Computed values

| formula | system | functional | result |
|---|---|---|---|
| HfO2 | neutral O vacancy in a sheet, 36 atoms/cell | DFT (PBE) | vertical distance between the top and bottom atoms 1.986 angstrom; average nearest-neighbor outward relaxation at the defect site 0.029 angstrom; largest host-atom relaxation distance 0.052 angstrom |
| Nb2CS2 | Sb at the S position in a sheet, with 12.5% antimony | DFT (PBEsol) | vertical distance between the top and bottom atoms 6.156 angstrom; average distance from the dopant site to its 3 nearest neighbors 2.896 angstrom; per-atom area change ΔA/A0 -0.199 % |